Computed values

- chalcopyrite CuInS₂(102) surface: r²SCAN surface energy 0.57 J/m²
- Al₄MgP₆Si (P2₁): r²SCAN density 2.32 g/cm³, energy above competing phases 17 meV/atom, cohesive energy 4.09 eV/atom
- O₅SiW (C2/c): r2SCANh, of the electrons alone, at long wavelengths birefringence 0.356, refractive index 2.038
- YZnSn (P63/mmc): r²SCAN volume 23.1 Å³ per atom
- Hf₃N₄(001) surface (Cmcm): r²SCAN surface energy 1.53 J/m²
- GaGe₃Nb₁₂(201) surface (Fm-3): r²SCAN surface energy 2.10 J/m²
- AgIn₃Li₂Pd₂Ti₃(110) surface (Imm2): r²SCAN surface energy 1.34 J/m²
- Cs2LiVO4 (I-4): a fit to the RPA's screening (on r2SCAN's bands) inverse range of the screening 1.33 Å⁻¹